## K5In7 (space group P4/mmm)
DFT (r2SCAN) results
remark: the magnetic order is undecided
largest atomic magnetic moment: 0.18 Bohr magnetons
saturation magnetisation μ_0M_s: 0.02 T
magnitude of the spin polarisation of the Fermi-level density of states: 6 %

## monoclinic Zn₅Te₃Se₂ (space group C2)
r²SCAN+rVV10 results
calculated VBM–CBM gap: 1.7 eV

## RhNbF8 (space group R-3m)
r²SCAN+rVV10 results
magnetic moment: 0.0 μB/atom

## IrO2(NO2)(NO3) (space group P312)
r²SCAN+rVV10 results
remark: the magnetic order is undecided
largest atomic magnetic moment: 0.21 Bohr magnetons
saturation magnetisation μ_0M_s: 0.05 T
magnitude of the spin polarisation of the Fermi-level density of states: 0.00 %
E(lowest non-FM order) − E(FM): 0.0 meV per magnetic atom

## monoclinic NiV₂O₅ (space group Cc)
r²SCAN+U results
largest atomic magnetic moment: 1.64 Bohr magnetons
saturation magnetisation μ_0M_s: 0.00 T
E(lowest non-FM order) − E(FM): -9 meV per magnetic atom

## ErZrSbO5 (space group Pbca), no spin
r²SCAN+rVV10 results
ΔH_f: -3.1 eV atom⁻¹

## monoclinic GeMoO₄ (space group C2/m)
DFT (r2SCAN) results
ΔH_f: -1.9 eV atom⁻¹

## cubic LiCoTe (space group F-43m)
DFT (r2SCAN) results
calculated VBM–CBM gap: 0.0 eV

## triclinic ZrWO₅ (space group P-1)
r²SCAN+rVV10 results
volume: 12 A^3/atom

## Sr2V2O5 (space group Pnma)
r²SCAN+U results
K_0: 128 GPa

## hexagonal LiCuTe (space group P6₃mc), (10-10) face
r²SCAN+rVV10 results
VBM depth below vacuum: 3.5 eV

## monoclinic CuMoO₄ (space group C2/c)
r²SCAN+U results
ΔH_f: -1.5 eV atom⁻¹
experiment: CuMoO4 (P-1): formation enthalpy -226.6 kcal/mol

## cubic Ti₅Cu₈Ga₃ (space group Pm-3m)
DFT-PBEsol results
G: 46 GPa
Young's modulus E: 124 GPa

## r-BS
diffusion Monte Carlo on cohesion (with LDA's fixed nodes, against r²SCAN+rVV10) results
change in cohesive energy on going from DFT to diffusion QMC: -0.22 eV atom⁻¹

## triclinic BiSnGeO₅ (space group P1)
r²SCAN+rVV10 results
calculated smallest direct gap: 1.29 eV

## La2Cu2O5 (space group Pbam)
r²SCAN+U results
G: 59 GPa
Young's modulus E: 154 GPa

## SiP2N4S (space group Pmmn)
r²SCAN+rVV10 results
density: 2.38 g/cm³
decomposition energy ΔE_d (compound minus competing phases): 309 meV/atom
cohesion energy: 4.64 eV atom⁻¹

## orthorhombic MgV₂O₅ (space group Cmcm)
DFT (r2SCAN) results
ΔH_f: -2.7 eV atom⁻¹

## tetragonal BaFe₄As₄ (space group P4/mmm), no spin
DFT (r2SCAN) results
density: 6.48 g/cm³
cohesion energy: 3.68 eV atom⁻¹
electronic DOS g(E_F): 0.669 per eV per atom

## orthorhombic ThTi₆N₂ (space group P2₁2₁2)
DFT (r2SCAN) results
remark: the magnetic order is undecided
largest atomic magnetic moment: 0.39 Bohr magnetons
saturation magnetisation μ_0M_s: 0.00 T
magnitude of the spin polarisation of the Fermi-level density of states: 0.00 %
E(lowest non-FM order) − E(FM): -2 meV per magnetic atom

## cubic Ti₄Fe₃Pd₄Sn₄ (space group P-43m), (110) face
DFT (r2SCAN) results
surface energy: 1.4 J m⁻²

## TiCo5Bi (space group Pmmn)
DFT (r2SCAN) results
remark: the magnetic order is undecided
magnetic moment: 1.0 μB/atom

## monoclinic SrTi₃Ag₅ (space group P2₁/m)
DFT (r2SCAN) results
ΔH_f: 0.0 eV atom⁻¹

## rhombohedral Ag₁₃Au₃Te₆S₂ (space group R32), no spin
r²SCAN+rVV10 results
volume: 22 A^3/atom

## tetragonal In₂TaO₅ (space group I4/m)
DFT (r2SCAN) results
calculated VBM–CBM gap: 1.3 eV

## orthorhombic YPtGe (space group Pmmn)
DFT (r2SCAN) results
magnetic moment: 0.0 μB/atom

## trigonal Pt₂ScInTe₅ (space group P-3m1)
r²SCAN+rVV10 results
ΔH_f: -0.7 eV atom⁻¹

## orthorhombic Ni₂Fe₃AlO₈ (space group Imma)
r²SCAN+U results
volume: 10 A^3/atom

## rhombohedral P₄S₁₀ (space group R3)
r²SCAN+D4 results
ΔH_f: -0.2 eV atom⁻¹
experiment: P2S5 (P-1): formation enthalpy -186 kJ/mol, or -0.275 eV/atom

## tetragonal Li₇O₂ (space group I4/mmm)
DFT (r2SCAN) results
remark: the magnetic order is undecided
largest atomic magnetic moment: 0.07 Bohr magnetons
saturation magnetisation μ_0M_s: 0.08 T
magnitude of the spin polarisation of the Fermi-level density of states: 9 %

## MgSiSb2 (space group I-42d)
HSEsol results
calculated VBM–CBM gap: 1.4 eV

## Ti2TcO6 (space group Pnnm)
hybrid DFT (HSE06) results
largest atomic magnetic moment: 1.69 Bohr magnetons
saturation magnetisation μ_0M_s: 0.00 T
E(lowest non-FM order) − E(FM): -74 meV per magnetic atom